Simulation summary

When the (10-10) facet of hexagonal Pb3SiZr5 [P6_3/mcm, hexagonal] is calculated with r2SCAN meta-GGA (remark: on (10−10), next to Zr), the dissociation barrier of adsorbed H2 (r2SCAN) is 0.08 eV, the r2SCAN final-state (FS) energy of H2 split into neighbouring adsorbates is -1.36 eV and the TS energy for H2 bond scission calculated with the r2SCAN meta-GGA is -0.23 eV. We ran r2SCAN meta-GGA on the (011) facet of orthorhombic Gd7Ni2Te2 [Imm2, orthorhombic] (remark: on the first side of (011), next to Gd) and found that its dissociation barrier of adsorbed H2 (r2SCAN) is 0.04 eV and its TS energy for H2 bond scission calculated with the r2SCAN meta-GGA is -0.07 eV. We ran r2SCAN meta-GGA on the (210) facet of orthorhombic GePdZr [Pnma, orthorhombic] (remark: on (210), next to Pd and Zr) and found that its dissociation barrier of adsorbed H2 (r2SCAN) is 0.39 eV, its r2SCAN final-state (FS) energy of H2 split into neighbouring adsorbates is -0.35 eV and its TS energy for H2 bond scission calculated with the r2SCAN meta-GGA is 0.06 eV. When the (103) facet of tetragonal Cd2Ge2Sr [I4/mmm, tetragonal] is calculated with r2SCAN meta-GGA (remark: on (103), next to Ge and Sr), the dissociation barrier of adsorbed H2 (r2SCAN) is 0.86 eV, the r2SCAN E_act for surface dissociation of H2 (gas-phase initial state) is 0.763 eV, the r2SCAN final-state (FS) energy of H2 split into neighbouring adsorbates is 0.29 eV and the TS energy for H2 bond scission calculated with the r2SCAN meta-GGA is 0.76 eV. We ran r2SCAN meta-GGA on the (110) facet of cubic AlLa6Mg22 [Fm-3m, cubic] (remark: on the La2Mg10Al side of (110), next to La) and found that its dissociation barrier of adsorbed H2 (r2SCAN) is 0.09 eV and its TS energy for H2 bond scission calculated with the r2SCAN meta-GGA is -0.07 eV. We ran r2SCAN meta-GGA on the (101) surface of Sc11Ge10 [I4/mmm] (remark: on the ScGe side of (101), next to Sc) and found that its dissociation barrier of adsorbed H2 (r2SCAN) is 0.14 eV, its r2SCAN final-state (FS) energy of H2 split into neighbouring adsorbates is -1.45 eV and its TS energy for H2 bond scission calculated with the r2SCAN meta-GGA is -0.17 eV. We ran r2SCAN meta-GGA on the (100) facet of monoclinic C3TaTi5 [C2/m, monoclinic] (remark: on the Ti4Ta2C3 side of (100), next to Ta) and found that its dissociation barrier of adsorbed H2 (r2SCAN) is 0.01 eV and its TS energy for H2 bond scission calculated with the r2SCAN meta-GGA is -0.28 eV. When the (10-10) facet of hexagonal InN3Sc4 [P6_3/mmc, hexagonal] is calculated with r2SCAN meta-GGA (remark: on (10−10), next to Sc), the dissociation barrier of adsorbed H2 (r2SCAN) is 0.03 eV and the TS energy for H2 bond scission calculated with the r2SCAN meta-GGA is -0.18 eV. When the (10-10) facet of hexagonal N3Sc4Si [P6_3/mmc, hexagonal] is calculated with r2SCAN meta-GGA (remark: on (10−10), next to Sc and Si), the dissociation barrier of adsorbed H2 (r2SCAN) is 0.14 eV, the r2SCAN final-state (FS) energy of H2 split into neighbouring adsorbates is -0.34 eV and the TS energy for H2 bond scission calculated with the r2SCAN meta-GGA is -0.01 eV. We ran r2SCAN meta-GGA on the (0001) facet of hexagonal O3TiZn (remark: on (0001), next to O and Zn) and found that its dissociation barrier of adsorbed H2 (r2SCAN) is 0.80 eV, its r2SCAN E_act for surface dissociation of H2 (gas-phase initial state) is 0.699 eV, its r2SCAN final-state (FS) energy of H2 split into neighbouring adsorbates is -0.04 eV and its TS energy for H2 bond scission calculated with the r2SCAN meta-GGA is 0.70 eV. When the (010) facet of monoclinic AgInMg2Se4 [Cm, monoclinic] is calculated with r2SCAN meta-GGA (remark: on (010), next to In and Se), the dissociation barrier of adsorbed H2 (r2SCAN) is 0.88 eV, the r2SCAN E_act for surface dissociation of H2 (gas-phase initial state) is 0.736 eV, the r2SCAN final-state (FS) energy of H2 split into neighbouring adsorbates is 0.48 eV and the TS energy for H2 bond scission calculated with the r2SCAN meta-GGA is 0.74 eV. We ran r2SCAN meta-GGA on the (112) facet of tetragonal Ni4PdPt3 [P4/mmm, tetragonal] (remark: on (112), next to Ni and Pd) and found that its dissociation barrier of adsorbed H2 (r2SCAN) is 0.05 eV and its TS energy for H2 bond scission calculated with the r2SCAN meta-GGA is -0.18 eV. When the (10-11) surface of Er2CoGa3 [P63/mmc] is calculated with r2SCAN meta-GGA (remark: on (10−11), next to Co and Er), the dissociation barrier of adsorbed H2 (r2SCAN) is 0.31 eV, the r2SCAN E_act for surface dissociation of H2 (gas-phase initial state) is 0.081 eV, the r2SCAN final-state (FS) energy of H2 split into neighbouring adsorbates is -1.07 eV and the TS energy for H2 bond scission calculated with the r2SCAN meta-GGA is 0.08 eV. When the (10-10) surface of Sc4GeN3 [P63/mmc] is calculated with r2SCAN meta-GGA (remark: on (10−10), next to Ge and Sc), the dissociation barrier of adsorbed H2 (r2SCAN) is 0.26 eV, the r2SCAN E_act for surface dissociation of H2 (gas-phase initial state) is 0.11 eV, the r2SCAN final-state (FS) energy of H2 split into neighbouring adsorbates is -0.01 eV and the TS energy for H2 bond scission calculated with the r2SCAN meta-GGA is 0.11 eV. We ran r2SCAN meta-GGA on the (102) facet of tetragonal LaOSn [P4/nmm, tetragonal] (remark: on (102), next to La and Sn) and found that its dissociation barrier of adsorbed H2 (r2SCAN) is 0.66 eV, its r2SCAN E_act for surface dissociation of H2 (gas-phase initial state) is 0.576 eV, its r2SCAN final-state (FS) energy of H2 split into neighbouring adsorbates is 0.04 eV and its TS energy for H2 bond scission calculated with the r2SCAN meta-GGA is 0.58 eV. When the (310) facet of monoclinic As2SSc6 [C2/m, monoclinic] is calculated with r2SCAN meta-GGA (remark: on (310), next to Sc), the dissociation barrier of adsorbed H2 (r2SCAN) is 0.20 eV, the r2SCAN final-state (FS) energy of H2 split into neighbouring adsorbates is -1.62 eV and the TS energy for H2 bond scission calculated with the r2SCAN meta-GGA is -0.01 eV. We ran r2SCAN meta-GGA on the (0001) facet of trigonal InO6Ru2 [P-3m1, trigonal] (remark: on (0001), nearest to In and O) and found that its dissociation barrier of adsorbed H2 (r2SCAN) is 0.46 eV, its r2SCAN E_act for surface dissociation of H2 (gas-phase initial state) is 0.402 eV and its TS energy for H2 bond scission calculated with the r2SCAN meta-GGA is 0.40 eV. When the (010) facet of monoclinic AsLiSe2 [Cc, monoclinic] is calculated with r2SCAN meta-GGA (remark: on (010), next to As and Se), the dissociation barrier of adsorbed H2 (r2SCAN) is 1.68 eV, the r2SCAN E_act for surface dissociation of H2 (gas-phase initial state) is 1.604 eV, the r2SCAN final-state (FS) energy of H2 split into neighbouring adsorbates is 0.54 eV and the TS energy for H2 bond scission calculated with the r2SCAN meta-GGA is 1.60 eV. We ran r2SCAN meta-GGA on the (311) facet of cubic BiNi2O4 [Fd-3m, cubic] (remark: on (311), next to Ni and O) and found that its dissociation barrier of adsorbed H2 (r2SCAN) is 0.58 eV, its r2SCAN E_act for surface dissociation of H2 (gas-phase initial state) is 0.432 eV and its TS energy for H2 bond scission calculated with the r2SCAN meta-GGA is 0.43 eV. We ran r2SCAN meta-GGA on the (101) facet of monoclinic Ag2Al2Se3Te [C2, monoclinic] (remark: on (101), next to Al and Se) and found that its dissociation barrier of adsorbed H2 (r2SCAN) is 0.71 eV, its r2SCAN E_act for surface dissociation of H2 (gas-phase initial state) is 0.653 eV, its r2SCAN final-state (FS) energy of H2 split into neighbouring adsorbates is -0.11 eV and its TS energy for H2 bond scission calculated with the r2SCAN meta-GGA is 0.65 eV. We ran r2SCAN meta-GGA on the (101) facet of orthorhombic MnSi2Zr [Immm, orthorhombic] (remark: on (101), nearest to Mn) and found that its dissociation barrier of adsorbed H2 (r2SCAN) is 0.01 eV, its r2SCAN final-state (FS) energy of H2 split into neighbouring adsorbates is -1.36 eV and its TS energy for H2 bond scission calculated with the r2SCAN meta-GGA is -0.24 eV. When the (10-11) facet of AlB2-type B2Sc is calculated with r2SCAN meta-GGA (remark: on (10−11), next to Sc), the dissociation barrier of adsorbed H2 (r2SCAN) is 0.25 eV, the r2SCAN E_act for surface dissociation of H2 (gas-phase initial state) is 0.082 eV and the TS energy for H2 bond scission calculated with the r2SCAN meta-GGA is 0.08 eV. When the (010) surface of Dy3Sb2Se [Immm] is calculated with r2SCAN meta-GGA (remark: on (010), next to Dy), the dissociation barrier of adsorbed H2 (r2SCAN) is 1.29 eV, the r2SCAN E_act for surface dissociation of H2 (gas-phase initial state) is 1.08 eV, the r2SCAN final-state (FS) energy of H2 split into neighbouring adsorbates is 0.54 eV and the TS energy for H2 bond scission calculated with the r2SCAN meta-GGA is 1.08 eV.